According to PBEsol, Ba replacing Sr (BaSr) in As2Pd2Sr [#139] (sublattice concentration 1/5) has a substitution energy of 0.12 eV.

According to PBE, Zn replacing Co (ZnCo) in Co4NbTa [#216] (sublattice concentration 1/16) has a substitution energy of 0.29 eV.